Within HISS, nitrogen replacing oxygen neighboring the indium vacancy in bixbyite In2O3 (space group Ia-3) (In site type: 6 × O at mean 2.19 Å, spin polarization 1 μB at q = +1 and 2 μB at q = 0, metastable minimum used for q = +1) (remark: one charge is never the lowest (negative U); this method missed its lab check) is found to have an E(+/0) - E_VBM of 2.21 eV and an E_CBM - E(+/0) of 1.34 eV.

Silver replacing titanium in antiferrodistortive SrTiO3 (net spin moment: 1 μB for charge 0, 2 μB for charge -1) was studied in HISS (remark: one charge is never the lowest (negative U); depends on the cell's size; may include a distortion of the host itself; this method missed its lab check), where its E(0/−) - E_VBM equals 1.13 eV and its E_CBM - E(0/−) equals 2.92 eV.

Within G0W0@r²SCAN + r²SCAN relaxation energies, Mn on Te's site in alpha-TeO2 (space group P41212) (remark: less sure for a partly filled d or f shell; the host's gap may be too narrow; not converged with the cell's size; not checked against measurements) is found to have an E(3+/2+) - E_VBM of 0.68 eV.

Erbium replacing carbon in Si2CN4 (space group Aea2) was studied in HSE06 (remark: the host's gap may be too narrow; not checked against measurements; 4f levels left out), where its E(3+/2+) - E_VBM equals 1.17 eV and its E_CBM - E(3+/2+) equals 4.61 eV.

Vanadium replacing aluminum in α-Al2O3 (space group R-3c) (energetically preferred configuration in each charge state) was studied in DD-r²SCAN (remark: not checked against measurements), where its E(0/−) - E_VBM equals 6.03 eV, its pressure coefficient of ε(0/-1) − EV equals 18 meV/GPa and its shift per unit pressure of the (0/-1) trap depth measured from the conduction band edge, EC − ET equals 32 meV/GPa.

Within r2SCAN, scandium replacing hafnium neighboring a copper interstitial defect in monoclinic HfO2 (net spin moment: 0 μB for charge +2, 1 μB for charge +1) (remark: this method missed its lab check) is found to have an E(2+/+) - E_VBM of 0.57 eV and an E_CBM - E(2+/+) of 4.01 eV.

Boron replacing magnesium in ordered Mg0.5Zn0.5O (space group Pmc2_1) (alloy with ordered site occupancies) was studied in HSE06 + a hydrogenic model with r²SCAN's band mass (remark: the host's gap may be too narrow; this method missed its lab check), where its E(+/0) - E_VBM equals 3.78 eV and its E_CBM - E(+/0) equals 0.08 eV.

Within DD-PBE0 on r²SCAN geometries, a single interstitial Ir atom in a-Zr2Al2O7 (cell average, taking the minimum-energy configuration from each cell) (remark: not checked against measurements; a learned potential made the glass) is found to have an E(3+/+) - E_VBM of 2.72 eV and an E(+/−) - E_VBM of 4.21 eV.

Interstitial Pt in HfZrO4 (space group P-1) (an ordered alloy) was studied in DD-RSH-CAM (remark: a lower state may be missing; spin-orbit coupling matters here, and is left out; less sure for a partly filled d or f shell; this method missed its lab check), where its E(4+/2+) - E_VBM equals 1.39 eV, its E_CBM - E(4+/2+) equals 5.14 eV, its E(2+/0) - E_VBM equals 4.19 eV, its E_CBM - E(2+/0) equals 2.34 eV, its E(0/2−) - E_VBM equals 5.09 eV and its E_CBM - E(0/2−) equals 1.43 eV.

Within DD-PBE0 on r²SCAN geometries, a single interstitial Ni atom in a-La2Si2O7 (cell average, taking the minimum-energy configuration from each cell) (remark: not checked against measurements; a learned potential made the glass) is found to have an E(3+/2+) - E_VBM of 1.43 eV, an E(2+/+) - E_VBM of 3.69 eV and an E(+/−) - E_VBM of 5.33 eV.

a-C:H (36% H) containing one added Y atom (cell average, taking the minimum-energy configuration from each cell) was studied in r2SCAN (remark: not checked against measurements; the glass is a bond-switching model; an electronic state is unsure; charge or spin leaves the guest in some cells; inside a band), where its E(2+/+) - E_VBM equals -0.71 eV.

Iridium replacing zinc in ZnTe (space group F-43m) was studied in DD-RSH-CAM (remark: spin-orbit coupling matters here, and is left out; less sure for a partly filled d or f shell; a charge may not be stable), where its E(2+/+) - E_VBM equals 0.06 eV, its E_CBM - E(2+/+) equals 2.75 eV, its E(−/2−) - E_VBM equals 2.69 eV and its E_CBM - E(−/2−) equals 0.12 eV.

Within HSE06, Al on S's site in free-standing monolayer 1T-HfS2 (remark: such values missed their lab check) is found to have an E(2+/+) - E_VBM of 1.46 eV, an E_CBM - E(2+/+) of 0.72 eV and a vacuum-aligned ε(+2/+1) of -5.59 eV.

Within DD-r²SCAN, fluorine replacing nitrogen neighboring iron replacing gallium in alpha-GaN (energetically preferred configuration in each charge state) (remark: not checked against measurements) is found to have an E(2+/+) - E_VBM of 1.36 eV, a pressure coefficient of ε(+2/+1) − EV of 3 meV/GPa and a shift per unit pressure of the (+2/+1) trap depth measured from the conduction band edge, EC − ET of 35 meV/GPa.

Platinum replacing silicon in HfSiO4 (space group I4_1/amd) was studied in HSE06 (remark: spin-orbit coupling matters here, and is left out; less sure for a partly filled d or f shell; the host's gap may be too narrow), where its E(2+/+) - E_VBM equals 0.59 eV, its E_CBM - E(2+/+) equals 6.66 eV, its E(+/0) - E_VBM equals 1.55 eV, its E_CBM - E(+/0) equals 5.70 eV, its E(0/−) - E_VBM equals 3.23 eV and its E_CBM - E(0/−) equals 4.02 eV.

Cerium replacing yttrium in YAl3N4 (space group Cm) (alloy with ordered site occupancies) was studied in DD-RSH-CAM (remark: less sure for a partly filled d or f shell; not checked against measurements), where its E(+/0) - E_VBM equals 2.92 eV and its E_CBM - E(+/0) equals 1.34 eV.

Se on O's site in alpha-quartz GeO2 (space group P3121) was studied in HSE06 (remark: the host's gap may be too narrow), where its E(3+/2+) - E_VBM equals 1.19 eV, its E_CBM - E(3+/2+) equals 4.40 eV, its E(2+/+) - E_VBM equals 1.56 eV, its E_CBM - E(2+/+) equals 4.02 eV, its E(+/0) - E_VBM equals 2.09 eV and its E_CBM - E(+/0) equals 3.50 eV.

Calcium replacing aluminum neighboring lithium replacing aluminum in wurtzite AlN (space group P6_3mc) (energetically preferred configuration in each charge state) was studied in DD-r²SCAN (remark: its two charges lie on unlike sites or axes; not checked against measurements), where its E(0/2−) - E_VBM equals 2.00 eV, its pressure coefficient of ε(0/-2) − EV equals 5 meV/GPa and its shift per unit pressure of the (0/-2) trap depth measured from the conduction band edge, EC − ET equals 39 meV/GPa.

A gold interstitial defect in zinc-blende CdTe was studied in HSE06 + a hydrogenic model with r²SCAN's band mass (remark: a lower state may be missing; spin-orbit coupling matters here, and is left out; less sure for a partly filled d or f shell; this method missed its lab check), where its E(+/0) - E_VBM equals 1.56 eV and its E_CBM - E(+/0) equals 0.01 eV.

Within r2SCAN, Cd on In's site next to a vacancy of P in zinc-blende InP (space group F-43m) (in its lowest form at each charge) is found to have an E(2+/0) - E_VBM of 0.18 eV, a pressure coefficient of ε(+2/0) − EV of -108 meV/GPa and a shift per unit pressure of the (+2/0) trap depth measured from the conduction band edge, EC − ET of 193 meV/GPa.

Within DD-RSH-CAM, a platinum interstitial defect in zinc-blende GaP (remark: a lower state may be missing; spin-orbit coupling matters here, and is left out; less sure for a partly filled d or f shell; this method missed its lab check) is found to have an E(+/0) - E_VBM of 0.41 eV and an E_CBM - E(+/0) of 1.90 eV.

Within r²SCAN with HSE06 band edges + a polaron self-interaction correction, titanium replacing zinc in ordered inverse spinel Zn2SnO4 (space group P4_122) (site 4a, first coordination shell 6 × O, average site–O distance 2.13 Å) (remark: less sure for a partly filled d or f shell; the host's gap may be too narrow; this method missed its lab check) is found to have an E(2+/+) - E_VBM of 2.39 eV and an E_CBM - E(2+/+) of 0.88 eV.

Cr on Si's site in Si2N2O (space group Cmc21) (net spin 2 μB at charge 0 and 3 μB at charge -1) was studied in HSE06, where its E(0/−) - E_VBM equals 3.30 eV and its E_CBM - E(0/−) equals 3.30 eV.

S on O's site in β-Ga2O3 (space group C2/m) (on the O site with 3 Ga neighbours at a mean 1.91 Å, net spin 0 μB at charge +4 and 1 μB at charge +3, in a metastable form at charge +4) was studied in r2SCAN (remark: it has rearranged away from the named sites; the same atoms are lower as another defect; one charge is never the lowest (negative U); this method missed its lab check), where its E(4+/3+) - E_VBM equals 0.67 eV and its E_CBM - E(4+/3+) equals 2.35 eV.

A carbon antisite on the silicon site neighboring the silicon vacancy in 4H-SiC (hk configuration on the Si sublattice, M = 2 μB (q = 0) and 3 μB (q = -1), metastable geometry in the 0 charge state) was studied in DD-r²SCAN (remark: may be a broken-symmetry spin state; the spin is unsure), where its E(0/−) - E_VBM equals 1.51 eV and its E_CBM - E(0/−) equals 1.99 eV.

Within HSE06, phosphorus replacing titanium in tetragonal PbTiO3 (remark: a charge may not be stable; the host's gap is unsure; this method missed its lab check) is found to have an E(0/−) - E_VBM of 3.02 eV and an E_CBM - E(0/−) of 0.09 eV.

A gold interstitial defect in ordered In0.75Al0.25As (space group P-43m) (alloy with ordered site occupancies) was studied in r²SCAN+rVV10 with HSE06 band edges + a hydrogenic model with r²SCAN's band mass (remark: a lower state may be missing; spin-orbit coupling matters here, and is left out; less sure for a partly filled d or f shell), where its E(+/0) - E_VBM equals 1.03 eV and its E_CBM - E(+/0) equals 0.00 eV.

Vanadium replacing zirconium in monoclinic ZrO2 (net spin moment: 0 μB for charge +1, 1 μB for charge 0) was studied in r2SCAN (remark: this method missed its lab check), where its E(+/0) - E_VBM equals 1.52 eV and its E_CBM - E(+/0) equals 2.63 eV.

Within DD-RSH-CAM, lithium replacing magnesium in ordered Mg0.125Zn0.875Se (space group F-43m) (alloy with ordered site occupancies) (remark: this method missed its lab check) is found to have an E(+/−) - E_VBM of 0.42 eV and an E_CBM - E(+/−) of 2.78 eV.

Within DD-r²SCAN, the silicon vacancy in zircon-type ZrSiO4 (net magnetization 1 μB (q = -1), 0 μB (q = -2), metastable geometry for q = -1) (remark: one charge is never the lowest (negative U)) is found to have an E(−/2−) - E_VBM of 3.62 eV and an E_CBM - E(−/2−) of 4.06 eV.

Interstitial K in zinc-blende GaSb (space group F-43m) was studied in r²SCAN+rVV10 with HSE06 band edges + a hydrogenic model with r²SCAN's band mass (remark: an unsure finite-size correction; a lower state may be missing; spin-orbit coupling matters here, and is left out), where its E(+/0) - E_VBM equals 0.88 eV and its E_CBM - E(+/0) equals 0.00 eV.

a-C:H (36% H) containing one added Ag atom (cell average, taking the minimum-energy configuration from each cell) was studied in r2SCAN (remark: not checked against measurements; the glass is a bond-switching model; charge or spin leaves the guest in some cells), where its E(+/0) - E_VBM equals 1.00 eV and its E(0/−) - E_VBM equals 2.04 eV.